Within ωB97X-D3(BJ), gaseous SrCp⁺ (singlet, cation of: (cyclopentadienyl)strontium) is found to have a Sr-C distance (center to ligand) of 2.638 Å.